DFT results

brucite-type H<sub>2</sub>FeO<sub>2</sub> / LDA+U / computed bandgap energy 1.52 eV
(10-10)-oriented alpha-quartz silica surface, 10.0 Å thick film / DFT (PBEsol) / computed bandgap energy 3.86 eV [experiment: bulk SiO2 (quartz, P3121): band gap 9.0 eV (approximate)]